First-principles data

Within HSE06 (partly with r²SCAN force constants) + T-matrix and Boltzmann transport, Li on Si's site in 3C-SiC (space group F-43m) (charge -1, 2 unpaired electrons, no free-carrier scattering, 1e20 defects/cm³, 300 K, relaxation-time approximation) (remark: the same calculation in r2SCAN missed its lab check on dopants that give free carriers; the defect's scattering is probably a little low; leaves out scattering by the defect's spin or reorientation; may not be converged in the phonon mesh; rough, as its electronic state depends on the k-points) is found to have a phonon frequency (below which 50% of the heat is carried) of 2.8 THz and a phonon mean free path (below which 50% of the heat is carried) of 1100 nm.
Within r²SCAN + T-matrix and Boltzmann transport, Ni_i in bixbyite In2O3 (charge state +2, 2 unpaired electrons, free-carrier scattering neglected, defect concentration 1 × 10²⁰ cm⁻³, T = 300 K, RTA) (remark: this method missed its lab check on dopants that give free carriers; the defect's scattering is probably a little low; leaves out scattering by the defect's spin or reorientation) is found to have a phonon frequency (below which 50% of the heat is carried) of 1.3 THz and a phonon mean free path (below which 50% of the heat is carried) of 130 nm.